At the HISS level, an interface-adjacent H interstitial at the coherent Al0.25Ga0.75As/GaAs(001) heterointerface (5.6 Å into the Al0.25Ga0.75As from interface 1, bonded to 1 As + 1 Ga at charge +1, bonded to 1 Al at charge -1) (remark: one site in one model; shallow levels aren't counted) shows a stable charge with the Fermi level at the VBM of GaAs of 1 e and a stable charge with the Fermi level at the CBM of GaAs of -1 e.